formula & space group & method & remark & E$_{f}$ [eV per atom] \\
\hline
ordered Sc$_{0.5}$Ga$_{0.5}$N & Fd$\bar{3}$m & PBEsol & - & -1.10 \\
MnFe$_{2}$Co & Immm & PBEsol & - & 0.05 \\
GeTiO$_{4}$ & Cmmm & PBEsol & - & -2.42 \\
ordered ZrSi$_{0.5}$Ge$_{0.5}$ & Pmmm & PBE & - & -0.59 \\
CaWO$_{3}$ & Pm$\bar{3}$m & r2SCAN & - & -2.47 \\
Hf$_{2}$TiN$_{3}$ & C2/m & PET-OMat-S (machine-learned potential) & - & -1.79 \\
ordered SnSe$_{0.5}$Te$_{0.5}$ & R$\bar{3}$m & PBE & - & -0.35 \\
Pb2ZrTiO6 & Pmm2 & r2SCAN & doubtful: it includes the strain energy of another functional's geometry & -2.68 \\
Sr$_{2}$ZrMnO$_{6}$ & P4/mmm & WC & not the ground state; doubtful: it includes the strain energy of another functional's geometry & -2.99 \\
ordered Cd$_{0.5}$Mg$_{0.25}$Zn$_{0.25}$S & P222$_{1}$ & PBEsol & - & -0.86 \\
CaAuAs & P6$_{3}$/mmc & PBE & doubtful: it includes the strain energy of another functional's geometry & -0.87 \\
TaTi$_{2}$N$_{3}$ & Cm & r2SCAN & - & -1.52 \\